bare amorphous HfO2, reaction Ru(EtCp)2 → Ru(EtCp)* + EtCp* (Ru(EtCp)2 = bis(ethylcyclopentadienyl)ruthenium), 1.19 nm² cell by ωB97M-V//r2SCAN+rVV10 (remark: r2SCAN+rVV10 missed its lab check on barriers; a lower path may exist; one patch of a glass that a learned potential made) => transition-state energy referenced to the reactants at infinite separation 1.08 eV